{"formula": "BaGa2SiS6", "sg": "P1", "xc": "r²SCAN+rVV10", "density [g/cm³]": 3.64, "energy above competing phases [meV/atom]": -18, "cohesive energy [eV/atom]": 4.40, "experimental value": "BaGa2SiS6 (trigonal, R3): density = 3.622 g/cm³ (calculated from lattice parameters, X-ray)"}